First-principles data

crystal	symmetry	case	method	result
tetragonal Ta3Pd2	I4/mmm	(100) biaxial strain, ε = +1.5%	DFT-r2SCAN	volume per atom 16.9 Å³ per atom
trigonal MgHg3SSe3	P3m1	-	DFT-PBEsol	lowest zone-center optical phonon frequency (negative if imaginary) 17.77 cm⁻¹
cubic Hf2Cu6C	Fm-3m	-	vdW-DF-cx	DOS near EF (about ±0.2 eV) 0.804 states/eV per atom
trigonal Mg3Cd2ZnS6	P3m1	-	DFT-PBEsol	lowest zone-center optical phonon frequency (negative if imaginary) 30.28 cm⁻¹; one-third of the trace of the high-frequency dielectric tensor 5.072; isotropically averaged refractive index n(λ → ∞) 2.252